Simulation summary

Formula; Symmetry; Method; Remark; Energy of mixing from Ba2Li2HfS5 and Ba2Ag2HfS5 in the C2/m structure [meV/atom]
Hf₂AgLi₃Ba₄S₁₀; P1, no. 1; r2SCAN meta-GGA; doubtful: it includes the strain energy of another functional's geometry; 2.416